With G0W0@ωB97X-D3(BJ)//ωB97X-D3(BJ), we obtain for gaseous POCl3 (name: phosphoryl chloride) (remark: not checked against measurements) a binding energy of occupied level 9 counted down from the HOMO, degenerate levels counted once of 26.4 eV, a binding energy of occupied level 10 counted down from the HOMO, degenerate levels counted once of 28.1 eV and a binding energy of occupied level 11 counted down from the HOMO, degenerate levels counted once of 31.6 eV.